| Crystal | Symmetry | System | Functional | Remark | Result |
|---|---|---|---|---|---|
| m-ZrO<sub>2</sub> | - | complex formed by a F interstitial and a H interstitial (F<sub>i</sub>–H<sub>i</sub>), charge -1, spin 1/2, about C1 symmetry, nucleus: Zr with 7 O at 2.11 to 2.30 Å and 1 H at 2.43 Å, with the most spin | PBEsol on HSE06 geometries | this charge is never the stable one | net spin on the atom (in its Voronoi cell) 0.284 electrons |
| sinoite (Si<sub>2</sub>N<sub>2</sub>O) | - | Zn on the Si site (Zn<sub>Si</sub>), charge 0, spin 1, about C1 symmetry, nucleus: Si with 1 O at 1.61 Å and 3 N at 1.71 to 1.74 Å, 1.74 Å from the atom with the most spin | DD-PBE0 on HSE06 geometries | - | net spin on the atom (in its Voronoi cell) 0.002 electrons |
| Si | - | Nb substitutional (Nb<sub>Si</sub>), charge 0, spin 1/2, about D2d symmetry, nucleus: Si with 3 Si at 2.34 to 2.35 Å and 1 Nb at 2.51 Å, 2.51 Å from the atom with the most spin, mean of 4 alike | DFT-HSE06 | - | net spin on the atom (in its Voronoi cell) 0.013 electrons; net s spin on the atom (in its PAW sphere) -0.004 electrons; net p spin on the atom (in its PAW sphere) -0.012 electrons; net d spin on the atom (in its PAW sphere) 0.005 electrons |
| 4H-SiC | - | Fe interstitial (Fe<sub>i</sub>), 4H polytype, charge +1, spin 3/2, about C3v symmetry, nucleus: Fe with 6 C at 2.08 to 2.37 Å and 6 Si at 2.15 to 2.48 Å, part of the defect and with the most spin | DD-PBE0 on HSE06 geometries | - | net spin on the atom (in its Voronoi cell) 2.505 electrons |
| m-HfO<sub>2</sub> | - | oxygen divacancy (V<sub>O</sub>–V<sub>O</sub>), charge -1, spin 1/2, on the O site with 4 Hf at a mean 2.20 Å and the O site with 4 Hf at a mean 2.20 Å, about Ci symmetry, nucleus: Hf with 6 O at 2.04 to 2.26 Å, 3.32 Å from the atom with the most spin, mean of 2 alike | PBEsol on HSE06 geometries | - | net spin on the atom (in its Voronoi cell) 0.072 electrons |
| beta-Si<sub>3</sub>N<sub>4</sub> | P6<sub>3</sub>/m | complex formed by C on the N site and C on the N site (C<sub>N</sub>–C<sub>N</sub>), charge -1, spin 1/2, on the N site with 3 Si at a mean 1.73 Å and the N site with 3 Si at a mean 1.73 Å, about C3h symmetry, nucleus: Si with 4 N at 1.70 to 1.74 Å, 4.3 Å from the atom with the most spin, mean of 3 alike | DD-PBE0 on HSE06 geometries | this charge is never the stable one | net spin on the atom (in its Voronoi cell) -0.001 electrons |
| zinc-blende GaAs | F-43m | vacancy of Ga next to interstitial H, charge -1, spin 1/2, about Cs symmetry, nucleus: As with 4 Ga at 2.45 to 2.47 Å, 4.14 Å from the atom with the most spin, mean of 2 alike | r²SCAN on HSE06 geometries | probably depends on the cell's size | net spin on the atom (in its Voronoi cell) 0.025 electrons |
| low quartz (SiO<sub>2</sub>) | - | complex formed by B on the Si site and a F interstitial (B<sub>Si</sub>–F<sub>i</sub>), charge -1, spin 1/2, about C1 symmetry, nucleus: Si with 1 F at 1.64 Å and 4 O at 1.64 to 1.85 Å, 1.66 Å from the atom with the most spin | DD-PBE0 on HSE06 geometries | - | net spin on the atom (in its Voronoi cell) -0.017 electrons |